Fe2Rh5Si in No. 55 by MACE-MPA-0 (machine-learned potential) → formation energy from the elements -0.30 eV/atom